Computed values

## RuCp2 adsorbed on bare θ-TaN(0001), ending in Ta, coverage 1.12 per nm², intact
rev-vdW-DF2 results
remark: partly dissociated, with a bond stretched by over 18%; the surface is metastable, as it has a lower form
shortest bond from adsorbate Ru to surface Ta: 2.61 Å

## RuO₄ on the bare tantalum (110) surface, coverage 0.81 per nm², reacted: split into RuO (on Ta) and 3 × O (on Ta), 3 Ru-O bonds opened
rev-vdW-DF2 results
shortest bond from adsorbate Ru to surface Ta: 2.38 Å